First-principles data

| Crystal | Space group | Method | G-modulus [GPa] | Young modulus [GPa] | expt. |
|---|---|---|---|---|---|
| PtGe2O6 | Pbcn | r²SCAN | 132 | 337 | - |
| GeO2 | Pbcn | r²SCAN | 153 | 380 | GeO2 (amorphous): shear modulus = 18 GPa; GeO2 (amorphous, vitreous): Young's modulus = 43.3 GPa (298 K) |
| Ce2O4Sr | I-42d | r²SCAN | 35 | 94 | - |
| Cs3S3Ti | P-1 | r²SCAN | 6 | 15 | - |
| graphite (C) | P6_3/mmc | r2SCAN+D4 | 119 | 286 | shear modulus = 9.7 GPa (graphite, polycrystal, 298 K, isotropic graphite, extrapolated to zero porosity), Young's modulus = 1000 GPa (graphite, single crystal, whisker, tensile modulus along whisker axis) |
| Pb2WO5 | Cc | r2SCAN+rVV10 | 30 | 78 | - |
| CsMn3WSi8O24 | P2 | r²SCAN | 28 | 70 | - |
| Ca2AgO2Cl | R-3m | r²SCAN | 24 | 64 | - |
| C3Hf3N3Sc2Zr | Pmma | r²SCAN | 190 | 450 | - |
| Bi2C3Hf5 | I4/mmm | r²SCAN | 40 | 98 | - |
| IrS2 | P-1 | r²SCAN | 35 | 86 | - |
| CsNbO3 | P4mm | r2SCAN+rVV10 | 33 | 86 | - |
| AlHfTe2 | P-3m1 | r²SCAN | 24 | 58 | - |
| Cu2Te4W | P-42c | r2SCAN+rVV10 | 18 | 45 | - |
| Mg2S3Zn | Cc | r²SCAN | 25 | 66 | - |
| Li4NiHfO6 | C2 | r²SCAN | 84 | 205 | - |
| InGa3Se5 | P1 | r²SCAN | 14 | 34 | - |
| GeLa3N | Cmcm | r2SCAN+rVV10 | 28 | 74 | - |
| BeBi7CuPd15 | P1 | r²SCAN | 20 | 56 | - |
| MoSSe | P-6m2 | r²SCAN | 27 | 67 | - |
| NbO6Re | P2_1 | r2SCAN+rVV10 | 57 | 136 | - |
| PdSbP | P213 | r²SCAN | 60 | 153 | - |
| Sm2Ti2O7 | P21 | r²SCAN | 81 | 209 | - |
| Al5Ru4Ti | Cmmm | r²SCAN | 118 | 295 | - |